r2SCAN+rVV10 predicts that a top Al atom (originally bonded to 3 O and 3 F) carrying 3 HCOO (the surface has 3 F fewer) on fluorinated α-Al2O3(0001), with 15.3 F per nm² (1.37 nm² cell) has a Bader charge on Al of 2.62 e, a total net charge on the ligands (Bader) of -2.59 e, an outward displacement of the Al atom of 1.81 Å, a shortest Al-surface bond distance, d_min of 1.74 Å and a remaining back-bond count of the Al atom to the surface of 2.